Computed values

- rock salt GaN with Cr on 8.33% of the cation sites, stress-free, one quasi-random Ga44Cr4N48 cell: r²SCAN+rVV10 (remark: an electronic state is unsure) effective coordination number of Ga 6.0, mean bond length of Ga 2.104 Å, effective coordination number of Cr 6.0, mean bond length of Cr 2.101 Å, effective coordination number of N 6.0, mean bond length of N 2.103 Å
- GaN in the flat-layer P6_3/mmc-type hexagonal structure (planarity imposed), with Be on 4.17% and Hf on 4.17% of cation sites, zero stress, one Ga44Be2Hf2N48 special quasirandom structure (SQS): r²SCAN+rVV10 effective coordination number of Ga 3.5, mean bond length of Ga 1.935 Å, effective coordination number of Be 3.0, mean bond length of Be 1.746 Å, effective coordination number of Hf 4.3, mean bond length of Hf 2.063 Å
- Hf0.5Zr0.5O2 with the monoclinic P21/c structure and dual cation substitution by Ga (9.38%) and P (9.38%), zero stress, one Hf13Zr13Ga3P3O64 special quasirandom structure (SQS): r²SCAN+rVV10 effective coordination number of Ga 5.1, mean bond length of Ga 1.970 Å, effective coordination number of Hf 6.3, mean bond length of Hf 2.106 Å, effective coordination number of Zr 6.4, mean bond length of Zr 2.126 Å
- GaN in the flat-layer P6_3/mmc-type hexagonal structure (planarity imposed), with Li on 4.17% and Hf on 8.33% of cation sites, zero stress, one Ga42Hf4Li2N48 special quasirandom structure (SQS): r²SCAN+rVV10 effective coordination number of Ga 3.6, mean bond length of Ga 1.951 Å, effective coordination number of Hf 4.5, mean bond length of Hf 2.082 Å, effective coordination number of Li 3.5, mean bond length of Li 2.026 Å
- wurtzite-type GaN substituted with calcium on 18.8% of the cation sites and compensating nitrogen vacancies on 6.25% of the nitrogen sites, zero stress, one Ga39Ca9N45 special quasirandom structure (SQS): r²SCAN+rVV10 effective coordination number of Ga 3.8, mean bond length of Ga 1.944 Å, effective coordination number of Ca 3.6, mean bond length of Ca 2.301 Å, effective coordination number of N 3.6, mean bond length of N 1.957 Å
- antipolar o-Hf0.5Zr0.5O2 (Pbca) with 9.38% of cation sites occupied by Ga and 9.38% by V, zero stress, one Hf13Zr13Ga3V3O64 special quasirandom structure (SQS): r²SCAN+rVV10 effective coordination number of Ga 5.1, mean bond length of Ga 1.993 Å, effective coordination number of Hf 6.8, mean bond length of Hf 2.128 Å, effective coordination number of Zr 6.7, mean bond length of Zr 2.139 Å
- GaN in the flat-layer P6_3/mmc-type hexagonal structure (planarity imposed), with Mg on 4.17% and Sn on 4.17% of cation sites, zero stress, one Ga44Mg2Sn2N48 special quasirandom structure (SQS): r²SCAN+rVV10 effective coordination number of Ga 3.5, mean bond length of Ga 1.940 Å, effective coordination number of Mg 4.1, mean bond length of Mg 2.076 Å, effective coordination number of Sn 4.5, mean bond length of Sn 2.079 Å